The (100) surface of D022 VPt3 [I4/mmm] (3.8 Å film) was studied in vdW-DF-cx (remark: doubtful: it includes the strain energy of another functional's geometry), where its surface energy equals 2.77 J/m2.
Within rVV10, an isolated sheet of rhombohedral CaMgP₂Se₆ [R3] (1-layer slab) is found to have a mean electron mass of 0.49 m_e.
The (001) surface of tetragonal Ni₄Cu₄Zn [I4/mmm] (t_film = 5.3 Å) was studied in HSE06, where its calculated band gap equals 0.00 eV.
Within r2SCAN+rVV10, hexagonal Ti₂WMoTe₈ [P6̄m2] is found to have a density of states within about 0.4 eV of the Fermi level of 0.315 states/eV per atom.
A neutral Zr vacancy in a sheet of ZrTe3 (32-atom cell) was studied in r2SCAN, where its calculated gap between filled and empty levels equals 0.000 eV.
Within SevenNet-l3i5 (machine-learned potential), a neutral Ti vacancy in Ba3Ti2SnO9 [Cmm2] (30-atom cell, from the pure elements) is found to have a defect formation energy of 13.89 eV.
Within HSEsol, Si substituting for Ge in Ni9Ge2As [P4/mmm] (1 in 8) (remark: doubtful: the average over energy may be far from the value at the Fermi level itself, and can even change the other way) is found to have a density of states within about 0.4 eV of the Fermi level of 0.302 states/eV per atom.
Within SG4, a neutral Cd vacancy (site 2 of 3) in Cd6S5Se [C2] (36-atom cell, from the pure elements) (remark: doubtful: it includes the strain energy of another functional's geometry) is found to have a defect formation energy of 4.00 eV.
The (010) surface of monoclinic GaAl₄P₄As [Cm] (t_film = 3.9 Å) was studied in r2SCAN, where its electron affinity equals 3.64 eV.
As substituting for Si in UOs2Si2 [Fmmm] (1 in 16) was studied in OFR2 (remark: doubtful: it includes the strain energy of another functional's geometry), where its substitution energy equals 0.72 eV.
Within PBEsol, Ga2SnBi2 [I4/mmm] is found to have an energy of formation of 0.08 eV/atom.
hexagonal Ti₄InSnC₂ [P6̄m2] was studied in r2SCAN, where its lattice constant a equals 3.148 Å and its lattice constant c equals 13.94 Å.
Within PBEsol, the (010) surface of monoclinic La₂ZnSi [P2₁/m] (t_film = 6.2 Å) is found to have a work function of 2.99 eV.
The (010) surface of monoclinic Zr₂Mo₃Si₄ [P2₁/c] (t_film = 13.4 Å) was studied in r2SCAN+SOC, where its work function equals 3.67 eV.
The (11-20) surface of Ba2NiCu [R3m] (4.3 Å film) was studied in HSE06, where its calculated band gap equals 0.00 eV.
hexagonal TiO₂ [P6₂22] was studied in PBEsol, where its mean electron mass equals 1.15 m_e. In the lab, TiO2 (anatase, I41/amd) shows an electron mass of 1 m_e (approximate).
Within PBEsol, the (100) surface of RaFAt [P4/nmm] (9.6 Å film) is found to have an electron affinity of 2.05 eV.
Within r2SCAN, Cd substituting for Cu in RbCuTe3 [C2/c] (1 in 6) is found to have a lattice constant a of 7.960 Å, a lattice constant b of 10.78 Å, a lattice constant c of 8.035 Å, a mean distance from the doped site to its 5 nearest neighbours of 2.915 Å and a change in volume per atom of 2.969 %.
TiNb2TaCo4Si4 [Pmm2] was studied in HISS (remark: doubtful: it includes the strain energy of another functional's geometry), where its energy of mixing from Ti3TaCo4Si4 and Nb3TaCo4Si4 in the Pmm2 structure equals 271.7 meV/atom.
The (110) surface of tetragonal TiTaMo₂ [P4mm] (t_film = 4.4 Å) was studied in PBEsol, where its work function equals 4.56 eV.
La5Cu4Zn [P4/mmm] was studied in MACE-MPA-0 (machine-learned potential), where its energy of formation equals -0.18 eV/atom.
Within PBEsol, Cs2RbMnO4 [Imm2] is found to have a bulk modulus of 24 GPa.
Within PBEsol+U, Ba3NiGe2O8 [P-3m1] is found to have a largest spin moment on one atom of 1.833 μB.
Within r2SCAN, Zr5NbAu2 [P-4m2] is found to have a density of 9.649 g/cm³, a mean distance to the nearest neighbour of 2.789 Å, a lattice constant a of 5.468 Å, a lattice constant c of 5.426 Å, a mean distance from Nb to its 14 nearest neighbours of 3.163 Å and a mean distance from Zr to its 14 nearest neighbours of 3.171 Å.
Within HSE06, monoclinic CaAuBiSe₃ [P2₁/m] is found to have a calculated smallest direct gap of 0.665 eV.
Within HLE16, a neutral O vacancy (site 1 of 2) in hexagonal CsRbLa₂O₄ [P6̄m2] (32-atom host supercell) is found to have a net spin moment of the cell of 1.998 μB and a largest spin moment on one atom of 0.349 μB.
Zn substituting for Si (next to 6 Ni and 2 Si) in PtNi3Si4 [P21/m] (1 in 16) was studied in r2SCAN, where its lattice constant a equals 5.237 Å, its lattice constant b equals 3.406 Å, its lattice constant c equals 11.44 Å, its mean distance from the doped site to its 8 nearest neighbours equals 2.532 Å and its change in volume per atom equals 0.293 %.
A substitutional Si impurity at the Al site in tetragonal Al₂Te₃ [I4₁md] (1 out of 12) was studied in LDA (remark: doubtful), where its net spin moment of the cell equals 0.290 μB and its largest spin moment on one atom equals 0.041 μB.
Within mBEEF, the (101̄0) surface of hexagonal Y₃PdAl₃Si₂ [P6̄2m] (t_film = 5.9 Å) is found to have a work function of 3.31 eV.
Hf substituting for Ga in alpha-AgGaO2 [R-3m] (1 in 7) was studied in r2SCAN (remark: doubtful), where its substitution energy equals -3.20 eV.
A (010) thin film of ordered GaP₀.₅As₀.₅ (film thickness ca. 14 Å, Miller–Bravais indices {11-20} in the hexagonal parent, N substitution at the outermost As positions) was studied in LDA, where its ionization energy equals 4.65 eV.
Within HSE06, a substitutional Au impurity at the Ag site in tetragonal AgGa₂Se₄ [P4̄2m] (1 out of 4) is found to have a density of states within about 0.4 eV of the Fermi level of 0.370 states/eV per atom.